Computed values

## C₂H₅ on acac-precovered Ru(0001) (2.5 acac/nm²), 1.59 nm² cell, acac: acetylacetonate
rev-vdW-DF2 results
net charge of the adsorbed species by Bader analysis: -0.29 e
work function change upon adsorption, ΔΦ: -0.04 eV
highest harmonic wavenumber of the adsorbate: 3065 cm^-1

## H₂ on NH/Mo(110) at a precoverage of 12.5 NH/nm², periodic surface cell of 1.12 square nanometres
rev-vdW-DF2 results
net charge of the adsorbed species by Bader analysis: -0.03 e
work function change upon adsorption, ΔΦ: 0.04 eV
highest harmonic wavenumber of the adsorbate: 4157 cm^-1